First-principles data

Compound; Symmetry; Theory; Remark; Result
Rb2MnO4; Pnma; r2SCAN+U; -; "field gradient Vzz (Mn) 9.85 ×10²¹ V/m²; field gradient's asymmetry (Mn) 0.02; quadrupole coupling size (Mn) 78.6 MHz; highest NQR line (Mn) 23.6 MHz"
Mn2Rh3Sb; P-3m1; r2SCAN; -; calculated band gap with spin-orbit coupling 0.00 eV
Mo2Cr; P-3m1; r2SCAN; -; "interband ε2 (0.5 eV) 17; interband ε2 (0.75 eV) 15; interband ε2 (1 eV) 33; interband ε2 (1.25 eV) 49; interband ε2 (1.5 eV) 48; interband ε2 (2 eV) 45"
LiCeZnAs2; P3m1; r2SCAN; -; "mean Bader basin volume (Li) 3.5 Å³; mean Bader basin volume (Ce) 21.6 Å³; mean Bader basin volume (Zn) 16.9 Å³; mean Bader basin volume (As) 33.2 Å³"
Ag5BiTe4; Pmmn; r2SCAN+rVV10; -; "mean Bader charge (Ag) 0.16 e; mean Bader charge (Bi) 0.79 e; mean Bader charge (Te) -0.40 e"
(NO2)BiF6; Cmmm; r2SCAN+rVV10; -; "hole mass (along c) 3.3 m_e; hole mass (along a) 7.0 m_e; hole mass (along b) 20 m_e"
TaCuGe2; P4/nmm; r2SCAN; metallic, and in good metals electrons carry most of the heat; "bulk over shear modulus 1.95; longitudinal sound speed 5.01 km/s; transverse sound speed 2.76 km/s; mean sound speed 3.08 km/s; Debye temperature 371 K; minimum lattice thermal conductivity 0.96 W/(m K)"
La2ScIn2; P4/mbm; r2SCAN; -; mean spins with what they induce (Sc) 0.69 μB